DFT results

Calculations on gaseous PtMe2(cod) (cod: 1,5-cyclooctadiene) with ωB97M-V//PBE0-D3(BJ) yield a ground-state spin multiplicity of 1.

With r2SCAN+rVV10, we obtain for a surface Ni atom (bonded to 6 Al and 4 Ni, and to I of the adsorbate; 0.2 Å below the adsorbate-free surface's top heavy atom; one of 3 alike) beside reacted TiI4 (split into I3Ti (on Ni) and I (on Al and Ni)) on bare, unpassivated (110) NiAl (coverage 1.08 per nm²) (remark: other products may be lower) a shortest bond length Ni-Al of 2.38 Å, a longest bond length Ni-Al of 2.54 Å, a shortest bond length Ni-Ni of 2.78 Å, a longest bond length Ni-Ni of 2.93 Å and a bond length Ni-I (to the adsorbate) of 2.63 Å.